First-principles data

When the etch step (*Sb)2(*SbH)GaCl → the surface without it + GaCl(g) (GaCl leaving; once the site has reacted with 1 HCl) on bare GaSb(110) surface (1.58 nm² cell) is calculated with r²SCAN+rVV10, the zero-point vibrational energy correction to the reaction energy, final state the separated products is -0.05 eV.

We ran r²SCAN+rVV10 on r²SCAN geometries on the recoil ejection of MoF from the surface of initially adsorbate-free Mo(110) slab with F added at an areal density of 4.8 nm⁻² (kick along the outward normal to the group MoF as a whole with ligands that it shared with its neighbours, which has 10 Mo-Mo, 1 Mo-F and 2 F-Mo bonds to the surface and whose Mo lies 1.37 Å below the highest atom, 0.84 nm² cell at 0 K) (remark: the same calculation in r2SCAN missed its lab check on differences between elements' cohesive energies) and found that its neutral MoF removal energy at frozen geometry is 9.02 eV.